[DFT-PBEsol] α-cristobalite SiO2(101) with 4.9 single silanols per nm², band of the skeletal bend at CH bonded to two C and Hf (mixed with the bend of CH bonded to two C and Hf; skeletal bend at Hf bonded to five C, two N and O; the higher in wavenumber of 2 such; 2 modes per cell) at the reacting site after the step O-H* + HfCp(NMe2)3 → O-Hf(C5H5)(NMe2)2* + HNMe2, 1.6 nm² cell (remark: not checked against measurements; the product may have lower forms; rough, from few k-points): infrared band strength per cell, summed over the two in-plane axes = 4.2 km/mol
[PBEsol on HSE06 geometries] rock-salt magnesia, vacancy–vacancy complex (V_O–V_Mg), charge +1, spin 1/2, about C4v symmetry, nucleus: Mg with 6 O at 2.06 to 2.15 Å, 2.15 Å from the atom with the most spin, mean of 4 alike: C_Q(²⁵Mg) = 1.07 MHz, Voronoi atomic spin population ρ = -0.004 electrons